{"compound": "MgMnIn4Se3S5", "space_group": "Cm", "method": "HSE06", "magnetization M [μ_B/atom]": 0.36}
{"compound": "LaMn3Ge2", "space_group": "P63/mmc", "method": "PBEsol", "magnetization M [μ_B/atom]": 0.87}